DFT results

[HSE06 hybrid DFT] Na3Rh3GeO8 (R-3m): calculated minimum direct energy gap = 3.18 eV, calculated band gap with SOC = 3.18 eV
[r2SCAN meta-GGA] BaMgPd2 (Pmmn): Ba 5p electron count per atom (filled states) = 6.0, Ba 5p-band center vs. EF (occupied states) = -13.70 eV, Pd 4d electron count per atom (filled states) = 9.7, Pd 4d-band center vs. EF (occupied states) = -2.58 eV
[r2SCAN meta-GGA] Y6Cu11O24 (P-1): elastic modulus c11 = 285 GPa, elastic modulus c12 = 101 GPa, elastic modulus c13 = 138 GPa, elastic modulus c22 = 203 GPa, elastic modulus c23 = 122 GPa, elastic modulus c33 = 244 GPa
[r2SCAN+rVV10] Co2IrNb4Se12 (C2/m): shortest Co–Se distance = 2.34 Å, shortest Ir–Se distance = 2.43 Å, shortest Nb–Se distance = 2.53 Å
[r2SCAN meta-GGA] U3VSb5 (P63/mcm): unscreened plasma frequency = 2.71 eV, root-mean-square Fermi velocity = 3.60 ×10⁵ m/s, ρ0 × λ = 37.6 ×10⁻¹⁶ Ω m², plasma frequency along the direction where it is lowest = 1.77 eV, largest principal plasma frequency = 3.98 eV, ρ0λ along the best axis = 20.6 ×10⁻¹⁶ Ω m²
[r2SCAN+U] Ba3ZnPu2O9 (P-3m1): Ba 5p electron count per atom (filled states) = 5.9, Ba 5p-band center vs. VBM (occupied states) = -11.27 eV, Zn 3d electron count per atom (filled states) = 9.9, Zn 3d-band center vs. VBM (occupied states) = -4.46 eV, Pu 6d electron count per atom (filled states) = 1.7, Pu 6d-band center vs. VBM (occupied states) = -3.23 eV
[r2SCAN meta-GGA] Hf7B6CN2 (Cmmm): unscreened plasma frequency = 3.33 eV, root-mean-square Fermi velocity = 4.36 ×10⁵ m/s, ρ0 × λ = 21.5 ×10⁻¹⁶ Ω m², plasma frequency along the direction where it is lowest = 1.84 eV, largest principal plasma frequency = 4.01 eV, ρ0λ along the best axis = 15.7 ×10⁻¹⁶ Ω m²
[r2SCAN+U] CuCoV2O7 (P1): Curie temperature TC = 38 K, mean-field ordering temperature = 71 K, asymptotic Curie temperature = -48 K, magnon energy bandwidth = 38 meV, spin stiffness D = 62 meV Å², exchange constant A = 0.38 pJ/m